r2SCAN+D4 gives a neutral vacancy on the indium sublattice (site 3 of 4) in Al1 As7 Ga2 In4 (R3m, No. 160) (periodic cell with 56 atoms) a calculated gap between the highest occupied and lowest unoccupied levels of 0.000 eV. HSE gives germanium-site antimony (site 2 of 8) in ordered Sn₀.₄₃₇₅Si₀.₀₆₂₅Ge₀.₅ (P1, No. 1) (1-in-16 replacement) a calculated gap between the highest occupied and lowest unoccupied levels of 0.000 eV. HSE predicts that a neutral vacancy on the magnesium sublattice (site 3 of 3) in Mg5 O6 V1 (C2/m, No. 12) (periodic cell with 36 atoms) has a calculated gap between the highest occupied and lowest unoccupied levels of 0.310 eV, a total spin magnetic moment of the cell of 7 Bohr magnetons and a highest spin magnetic moment among all atomic sites of 2.292 Bohr magnetons. GW (G0W0 from r2SCAN) predicts that Cl substituting for S (site 2 of 3) in La3AgSnS7 (P63) (1 in 14) has a calculated gap between the highest occupied and lowest unoccupied levels of 1.233 eV. vdW-DF-C09 predicts that neutral antisite tellurium on the indium sublattice in a sheet of Au1 In1 Te2 (periodic cell with 32 atoms) has a calculated gap between the highest occupied and lowest unoccupied levels of 0.322 eV. GGA-PBEsol predicts that gallium-site germanium (next to 3 N and 1 P) in ordered Ga₀.₇₅Al₁.₂₅NP (Pm, No. 6) (1-in-6 replacement) has a calculated gap between the highest occupied and lowest unoccupied levels of 0.000 eV. MS-PBEl predicts that tellurium-site phosphorus (site 3 of 4) in I1 Ta1 Te4 (P1̄, No. 2) (P doping level: 12.5%) has a calculated gap between the highest occupied and lowest unoccupied levels of 0.000 eV. GGA-PBEsol predicts that a neutral vacancy on the strontium sublattice in Cr1 Cu1 S3 Sr1 (P2₁/m, No. 11) (periodic cell with 24 atoms) (remark: doubtful: the moment doesn't fit the electron count, so bands are partly filled on this k-mesh) has a calculated gap between the highest occupied and lowest unoccupied levels of 0.000 eV and a calculated largest energy gap near the Fermi level of 0.213 eV. HSE gives aluminum-site rhenium in D019 Ti₃Al (1-in-6 replacement) a calculated gap between the highest occupied and lowest unoccupied levels of 0.000 eV. TPSS gives nitrogen-site carbon (site 2 of 2) in Ga4 N3 P1 (I4̄2m, No. 121) (C doping level: 8.33%) a calculated gap between the highest occupied and lowest unoccupied levels of 0.000 eV. DD-RSH-CAM predicts that a neutral vacancy on the titanium sublattice in Ba3 O9 Pb1 Ti2 (Amm2, No. 38) (periodic cell with 30 atoms) has a calculated gap between the highest occupied and lowest unoccupied levels of 1.500 eV, a total spin magnetic moment of the cell of 4 Bohr magnetons and a highest spin magnetic moment among all atomic sites of 0.899 Bohr magnetons. HSE gives ruthenium-site iron in La4 Mg1 Ru1 (F4̄3m, No. 216) (1-in-4 replacement) a calculated gap between the highest occupied and lowest unoccupied levels of 0.000 eV. optB86b-vdW gives arsenic-site tellurium (site 4 of 4) in ordered In₀.₈₇₅Ga₀.₁₂₅As₀.₅Sb₀.₅ (Pm, No. 6) (1-in-8 replacement) a calculated gap between the highest occupied and lowest unoccupied levels of 0.000 eV. LDA predicts that sulfur-site phosphorus (site 4 of 8) in S8 Sn3 Zr1 (P3m1, No. 156) (1-in-24 replacement) has a calculated gap between the highest occupied and lowest unoccupied levels of 0.090 eV. HSE predicts that oxygen-site nitrogen (site 1 of 2) in Mg1 Mn2 O6 Sn1 (R3, No. 146) (1-in-24 replacement) has a calculated gap between the highest occupied and lowest unoccupied levels of 0.600 eV, a total spin magnetic moment of the cell of 31 Bohr magnetons and a highest spin magnetic moment among all atomic sites of 4.439 Bohr magnetons. r²SCAN gives neutral antisite aluminum on the antimony sublattice in ordered In₀.₅Al₀.₅As₀.₅Sb₀.₅ (P3m1, No. 156) (periodic cell with 36 atoms) a calculated gap between the highest occupied and lowest unoccupied levels of 0.000 eV. SOGGA gives Ba1 Mg2 Sb2 (I4/mmm, No. 139) a calculated gap between the highest occupied and lowest unoccupied levels of 0.055 eV. LDA predicts that the neutral arsenic self-interstitial in ordered In₀.₅Ga₀.₅As₀.₂₅Sb₀.₇₅ (Pm, No. 6) (periodic cell with 32 atoms) has a calculated gap between the highest occupied and lowest unoccupied levels of 0.000 eV. r2SCAN+rVV10 predicts that nitrogen-site carbon (site 3 of 7) in N7 Sc4 Y3 (Imm2, No. 44) (1-in-14 replacement) has a calculated gap between the highest occupied and lowest unoccupied levels of 0.000 eV. HSE gives a neutral vacancy on the tin sublattice in Bi1 Cu1 Se3 Sn1 (P2₁/m, No. 11) (periodic cell with 24 atoms) a calculated gap between the highest occupied and lowest unoccupied levels of 0.000 eV and a highest spin magnetic moment among all atomic sites of 0.000 Bohr magnetons. vdW-DF3-opt2 predicts that In3PSb2 (P3m1) has a calculated gap between the highest occupied and lowest unoccupied levels of 0.000 eV. r²SCAN predicts that tellurium-site bismuth (site 1 of 2) in ordered ZnS₀.₃₇₅Se₀.₃₇₅Te₀.₂₅ (P3m1, No. 156) (1-in-6 replacement) has a calculated gap between the highest occupied and lowest unoccupied levels of 0.000 eV. HSE gives silver-site iridium in Ag2 C1 O3 (P2₁/m, No. 11) (Ir doping level: 25%) a calculated gap between the highest occupied and lowest unoccupied levels of 0.000 eV. SG4 predicts that Ge substituting for In in InGa3As4 (Pmm2) (1 in 4) has a calculated gap between the highest occupied and lowest unoccupied levels of 0.000 eV. r²SCAN gives Ga substituting for Si in BaSi2 (P4332) (12.5% Ga) a calculated gap between the highest occupied and lowest unoccupied levels of 0.000 eV. r²SCAN gives silicon-site aluminum in Ge5 Si1 (P6̄m2, No. 187) (1-in-8 replacement) a calculated gap between the highest occupied and lowest unoccupied levels of 0.000 eV. LDA gives bismuth-site titanium in As1 Bi1 Ca2 O6 (Cmc2₁, No. 36) (1-in-4 replacement) a calculated gap between the highest occupied and lowest unoccupied levels of 0.857 eV. HSE predicts that a neutral vacancy on the indium sublattice in In1 Li1 Ni1 Zr1 (F4̄3m, No. 216) (periodic cell with 32 atoms) (remark: doubtful: the moment doesn't fit the electron count, so bands are partly filled on this k-mesh) has a calculated gap between the highest occupied and lowest unoccupied levels of 0.000 eV, a total spin magnetic moment of the cell of 1.25 Bohr magnetons and a highest spin magnetic moment among all atomic sites of 0.119 Bohr magnetons. PBEsol+U gives magnesium-site copper in huanzalaite (MgWO₄) (Cu doping level: 25%) a calculated gap between the highest occupied and lowest unoccupied levels of 1.167 eV. LDA gives selenium-site arsenic (site 1 of 8) in ordered Cd₀.₈₇₅Zn₀.₁₂₅Se (Cm, No. 8) (1-in-16 replacement) a calculated gap between the highest occupied and lowest unoccupied levels of 0.000 eV. r²SCAN predicts that chalcopyrite CdGeAs₂ has a calculated gap between the highest occupied and lowest unoccupied levels of 0.073 eV. r2SCAN+D3(BJ)-ATM gives titanium-site zirconium in S2 Se4 Sn2 Ti1 (P3̄m1, No. 164) (1-in-4 replacement) a calculated gap between the highest occupied and lowest unoccupied levels of 0.186 eV.